Q: What does DFT (LDA) give for Rh3Ge4 [I41/a]?
A: The formation energy is -0.50 eV/atom.

Q: What does DFT-r2SCAN give for LiNiRuGe [P4/nmm, No. 129]?
A: The formation energy is -0.25 eV/atom.

Q: What does DFT-r2SCAN give for TaN [I41md]?
A: The formation energy is -1.30 eV/atom.
When TaN (phase not stated) is measured, the formation enthalpy is -252.3 kJ/mol (298 K).

Task: estimate the DFT-r2SCAN result for Na2(N3)Cl [R-3m, No. 166].
Answer: formation energy -0.77 eV/atom

Q: What does DFT-PBEsol give for YPt4Ge12 [Im-3, No. 204]?
A: The formation energy is -0.39 eV/atom.

Task: estimate the DFT-r2SCAN result for Ti2AlB2 [P-6m2, No. 187].
Answer: formation energy -0.83 eV/atom

Q: What does DFT-r2SCAN give for Mg2Pd5HgPb2 [R3m, No. 160]?
A: The formation energy is -0.41 eV/atom.

Task: estimate the DFT-r2SCAN result for Heusler Pd2TiSn.
Answer: formation energy -0.61 eV/atom

Q: What does r²SCAN+rVV10 give for Ca7F12 [P-1]?
A: The formation energy is -4.01 eV/atom.

Task: estimate the r²SCAN+D4 result for LiSc(CN2)2 [P2/m, No. 10].
Answer: formation energy -0.87 eV/atom

Task: estimate the DFT-r2SCAN result for ScPtGe [Pnma, No. 62].
Answer: formation energy -1.15 eV/atom

Task: estimate the HSE06+D3 result for ZrSe2S [P21/m, No. 11].
Answer: formation energy -1.29 eV/atom